Computed values

rhombohedral LaAlO3 was studied in DFT (PBE) (remark: doubtful: it includes the strain energy of another functional's geometry), where its relative energy vs. the I4/mcm polymorph equals -0.54 meV/atom.

geikielite (MgTiO3) was studied in DFT (PBE), where its relative energy vs. the I4/mcm polymorph equals -254.9 meV/atom.

cubic perovskite LaScO3 (Pm-3m) was studied in PW91, where its relative energy vs. the I4/mcm polymorph equals 128.6 meV/atom.

rhombohedral YAlO3 (R-3c) was studied in DFT (PBE), where its relative energy vs. the I4/mcm polymorph equals -21.70 meV/atom.

tetragonal SrHfO3 (P4/mbm) was studied in DFT (PBE), where its relative energy vs. the I4/mcm polymorph equals 6.13 meV/atom.

orthorhombic CsPbBr3 (Amm2) was studied in DFT (LDA) (remark: doubtful), where its relative energy vs. the I4/mcm polymorph equals 2.75 meV/atom.